RPBE on rescaled PBEsol geometries run on TiN (No. 225), (7 -1 1) surface plane, unreconstructed stepped surface with (100) terraces, edge termination favoured by PBEsol at midpoint chemical potentials, minimum coordination number 3 (on N), N-enriched by 0.5 atoms per period vs. bulk and terraces (remark: not checked against measurements) finished: work function = 3.51 eV
r²SCAN+rVV10 run on 1T-HfSe2 monolayer, free-standing, with adjacent upper-face and lower-face Se vacancies at minimum separation and one Ni atom, in its adsorbed configuration (remark: this method missed its lab check) finished: distance from the sheet's mid-plane = 0.90 Å
transition-state theory on HSE06-D3(BJ)//r²SCAN+rVV10 run on SiO2 (amorphous, dried, strained exposed Si, 1.4 free OH/nm²), tricarbonyl(trimethylenemethane)ruthenium adsorbed, in-plane cell area 1.45 nm² (remark: not checked against measurements; one patch of a glass that a learned potential made; the slab has a lower form) finished: Arrhenius activation energy of molecular desorption (250 °C) = 0.66 eV, log10 of the rate constant of molecular desorption in s⁻¹ (150 °C) = 9.8, log10 of the rate constant of molecular desorption in s⁻¹ (250 °C) = 11.3, log10 of the rate constant of molecular desorption in s⁻¹ (350 °C) = 12.3, log10 of the rate constant of molecular desorption in s⁻¹ (450 °C) = 13.0
r²SCAN+rVV10 on r²SCAN geometries run on Al (No. 225), decohesion at a (111) layer of tantalum atoms substituting for aluminum, Γ_Ta = 3.63 nm⁻² (1 per 4 primitive 2D cells), cell charge q = 0, cleaved between atomic planes spaced by 2.30 Å (remark: the same calculation in r2SCAN missed its lab check) finished: change in the relaxed work of separation per Ta atom (its segregation energy from the crystal to the new surface, negative if it embrittles) = 0.43 eV, relative change in the relaxed work of separation (from the pure crystal's) = 11.5 %
PBEsol at r²SCAN's lattice run on HfZrO4 (Pc), C on O's site next to interstitial H, polar orthorhombic phase, Hf and Zr in alternate (001) planes, charge -3, at a 4-fold site of O, C1 symmetry, local vibrational mode: the highest of 4 (remark: the structure may be metastable in r2SCAN) finished: harmonic wavenumber = 1460 cm-1
PBE0-D3(BJ)//ωB97X-D3(BJ) run on the gas-phase ion-pair formation e⁻ + GeHBr2 → GeBr2⁺ + H⁻ + e⁻ (remark: not checked against measurements) finished: thermochemical threshold energy at 0 K = 10.30 eV
r²SCAN-D4/SMD//B3LYP-D4 with 12 explicit outer waters run on solution equilibrium [Ru(H2O)6]^3+ + C5HF6O2^- <=> [Ru(C5HF6O2)(H2O)4]^2+ + 2 H2O with water as the solvent, ligand, in any protonation state: hexafluoroacetylacetonate (remark: the same calculation in ωB97M-V/SMD missed its lab check; the method's mean absolute error on like measurements is 1.9 log units) finished: log10 of the binding constant at 25 °C = 11.1
HSE run on N2 interstitial in amorphous InGaZnO4, cavity-adjacent position occupied in the 0 charge state by molecular N2, both N atoms uncoordinated by metal, εF at the CBM, chemical potential taken from N2 gas (remark: a learned potential made the glass; not checked against measurements; without dispersion; one site in one model; includes a lasting rearrangement of the glass) finished: formation energy (charge 0) = 1.40 eV